DFT results

At the r2SCAN level, Au2Pb3Bi (P-4m2) shows a crystallographic density D_x of 11.91 g/cm³, a signed distance to the hull of all other phases (positive above) of 41 meV per atom, an E_coh per atom of 2.97 eV per atom and a DOS(E_F) of 0.58 per eV per atom. According to r2SCAN, cubic Sr2MgIrO6 (Fm-3m) has a crystallographic density D_x of 6.60 g/cm³, a signed distance to the hull of all other phases (positive above) of -69 meV per atom and an E_coh per atom of 5.26 eV per atom. According to PBEsol, U3Fe3Sb4 (I-43d) has a crystallographic density D_x of 11.88 g/cm³ and a DOS(E_F) of 0.42 per eV per atom. At the r2SCAN level, trigonal TlSb(AsO4)2 (P-3) shows a crystallographic density D_x of 5.32 g/cm³, a signed distance to the hull of all other phases (positive above) of -1 meV per atom and an E_coh per atom of 4.09 eV per atom. At the r2SCAN level, orthorhombic Ti2MoGa (Cmcm) shows a crystallographic density D_x of 6.96 g/cm³, a signed distance to the hull of all other phases (positive above) of -44 meV per atom, an E_coh per atom of 4.89 eV per atom and a DOS(E_F) of 0.88 per eV per atom. According to PBEsol, orthorhombic Li7Ba2Zn (Imm2) has a crystallographic density D_x of 2.40 g/cm³ and a DOS(E_F) of 0.78 per eV per atom. At the r2SCAN level, trigonal Ag3In(CN)6 (P-31m) shows a crystallographic density D_x of 3.15 g/cm³, a signed distance to the hull of all other phases (positive above) of 391 meV per atom and an E_coh per atom of 4.97 eV per atom. According to r2SCAN, orthorhombic Lu2CuSi3 (Imm2) has a crystallographic density D_x of 7.84 g/cm³, a signed distance to the hull of all other phases (positive above) of 25 meV per atom, an E_coh per atom of 5.10 eV per atom and a DOS(E_F) of 0.26 per eV per atom. According to r2SCAN, tetragonal RbAuH2 (I4/mcm) has a crystallographic density D_x of 6.06 g/cm³, a signed distance to the hull of all other phases (positive above) of -50 meV per atom and an E_coh per atom of 2.52 eV per atom. According to r2SCAN+rVV10, rhombohedral As4Se5I2 (R-3m) has a crystallographic density D_x of 5.49 g/cm³, a signed distance to the hull of all other phases (positive above) of 42 meV per atom and an E_coh per atom of 2.73 eV per atom. According to r2SCAN, SrMg2Pd2 (Pnma) has a crystallographic density D_x of 5.16 g/cm³, a signed distance to the hull of all other phases (positive above) of 57 meV per atom, an E_coh per atom of 3.23 eV per atom and a DOS(E_F) of 0.37 per eV per atom. At the r2SCAN+rVV10 level, rhombohedral Ra2AsBr (R-3m) shows a crystallographic density D_x of 6.05 g/cm³, a signed distance to the hull of all other phases (positive above) of -37 meV per atom and an E_coh per atom of 3.73 eV per atom. According to PBEsol, tetragonal Zr2Ni2In (P4/mbm) has a crystallographic density D_x of 8.23 g/cm³ and a DOS(E_F) of 0.62 per eV per atom. According to r2SCAN, tetragonal AlGe3Si6 (I-4m2) has a crystallographic density D_x of 3.22 g/cm³, a signed distance to the hull of all other phases (positive above) of 46 meV per atom, an E_coh per atom of 4.28 eV per atom and a DOS(E_F) of 0.10 per eV per atom. According to r2SCAN+rVV10, InSnSe (R-3m) has a crystallographic density D_x of 5.48 g/cm³, a signed distance to the hull of all other phases (positive above) of 85 meV per atom, an E_coh per atom of 3.30 eV per atom and a DOS(E_F) of 0.07 per eV per atom. At the r2SCAN+rVV10 level, CsInSe2 (I-4m2) shows a crystallographic density D_x of 5.19 g/cm³ and an E_coh per atom of 3.32 eV per atom. According to r2SCAN+rVV10, Tl2PbW2O8 (R-3m) has a crystallographic density D_x of 8.22 g/cm³, a signed distance to the hull of all other phases (positive above) of 34 meV per atom and an E_coh per atom of 5.53 eV per atom. At the r2SCAN+rVV10 level, rhombohedral ordered InSe0.75S0.25 (R3m) shows a crystallographic density D_x of 5.27 g/cm³, a signed distance to the hull of all other phases (positive above) of 5 meV per atom and an E_coh per atom of 3.38 eV per atom. Measurements on ThOTe (P4/nmm) find a density of 9.72 g/cm³ (PbFCl type, X-ray density, X-ray diffraction). According to r2SCAN+rVV10, tetragonal ThOTe (thorium oxytelluride) (P4/nmm) has a crystallographic density D_x of 9.58 g/cm³, a signed distance to the hull of all other phases (positive above) of -97 meV per atom and an E_coh per atom of 6.86 eV per atom. According to r2SCAN, trigonal FeNiBeSi2 (P3m1) has a crystallographic density D_x of 5.30 g/cm³, a signed distance to the hull of all other phases (positive above) of 62 meV per atom, an E_coh per atom of 4.80 eV per atom and a DOS(E_F) of 0.29 per eV per atom. According to r2SCAN, BaAgO2 (P42/mmc) has a crystallographic density D_x of 6.58 g/cm³, an E_coh per atom of 4.22 eV per atom and a DOS(E_F) of 0.096 per eV per atom. According to r2SCAN, trigonal Zn8Ga (P-31m) has a crystallographic density D_x of 7.29 g/cm³, a signed distance to the hull of all other phases (positive above) of 44 meV per atom, an E_coh per atom of 1.58 eV per atom and a DOS(E_F) of 0.27 per eV per atom. At the r2SCAN level, orthorhombic LaAlGeSe4 (Ama2) shows a crystallographic density D_x of 4.86 g/cm³, a signed distance to the hull of all other phases (positive above) of 32 meV per atom and an E_coh per atom of 4.32 eV per atom. According to r2SCAN+rVV10, Na2Ta3O6 (P-62m) has a crystallographic density D_x of 8.74 g/cm³, a signed distance to the hull of all other phases (positive above) of 80 meV per atom, an E_coh per atom of 6.62 eV per atom and a DOS(E_F) of 0.17 per eV per atom. According to optB86b-vdW, rhombohedral Ca4(SeO3)Se3 (R3m) has a crystallographic density D_x of 3.91 g/cm³ and a signed distance to the hull of all other phases (positive above) of 137 meV per atom. According to r2SCAN, CaPt3Si2 (C2/m) has a crystallographic density D_x of 10.85 g/cm³, a signed distance to the hull of all other phases (positive above) of 35 meV per atom, an E_coh per atom of 5.69 eV per atom and a DOS(E_F) of 0.286 per eV per atom. Experimentally, P4N4Cl8 (phase not stated) has a density of 2.18 g/cm³ (293 K). According to r2SCAN+D4, tetragonal P4N4Cl8 (I-42m) has a crystallographic density D_x of 1.89 g/cm³ and a signed distance to the hull of all other phases (positive above) of 26 meV per atom. At the r2SCAN level, orthorhombic Re2BeAlSi2 (Amm2) shows a crystallographic density D_x of 10.15 g/cm³, an E_coh per atom of 5.62 eV per atom and a DOS(E_F) of 0.582 per eV per atom. At the r2SCAN level, rhombohedral MoAl3B8 (R-3m) shows a crystallographic density D_x of 4.22 g/cm³, a signed distance to the hull of all other phases (positive above) of 34 meV per atom and a DOS(E_F) of 0.20 per eV per atom. At the PBEsol level, orthorhombic BeSnF4 (Pmn2_1) shows a crystallographic density D_x of 3.91 g/cm³. At the PBEsol level, Sr2Rh3Pd (R-3m) shows a crystallographic density D_x of 8.75 g/cm³ and a DOS(E_F) of 1.03 per eV per atom. At the r2SCAN level, gamma-Be2(BO3)F shows a crystallographic density D_x of 2.24 g/cm³, a signed distance to the hull of all other phases (positive above) of -61 meV per atom and an E_coh per atom of 6.32 eV per atom.